Computed values

Q: What does r2SCAN+rVV10 give for hexagonal FrNpS2 in P6_3/mmc, No. 194?
A: The separation of the two highest valence bands in the VBM spin channel is 0.00 eV.

Task: estimate the r2SCAN result for trigonal ordered YbIn1.5Ga0.5 in P3m1, No. 156.
Answer: N(EF) 0.30 per eV per atom

Q: What does r2SCAN give for orthorhombic Fe2RuSi in Pmmm, No. 47?
A: The mean net atomic charge of Fe from Bader analysis is 0.26 e, the mean net atomic charge of Ru from Bader analysis is -0.84 e and the mean net atomic charge of Si from Bader analysis is 0.32 e.

Task: estimate the r2SCAN result for monoclinic Pd8Cu2Te in C2/m, No. 12.
Answer: ratio of absorption cross-section to particle volume for a small sphere suspended in water at wavelengths of 400 to 700 nm 18 μm²/μm³ and ratio of absorption cross-section to particle volume for a small sphere suspended in water at wavelengths of 700 to 1350 nm 4.1 μm²/μm³